{"formula": "Ir-on-Ir(100) thermal ALD with an Ir(EtCp)(1,5-cyclooctadiene) half-cycle followed by the O₃ half-cycle", "case": "doses: 10 Pa for 2 s then 100 Pa for 10 s, with 5 s purges, cod: 1,5-cyclooctadiene", "xc": "a mean-field microkinetic model on rev-vdW-DF2 (worse than guessing on published processes)", "remark": "this model missed its lab check; the model has no sink for the precursor's carbon, so any that stays limits growth; self-limited growth", "net Ir deposition per ALD cycle at 300 °C [atoms/nm²]": 1.7}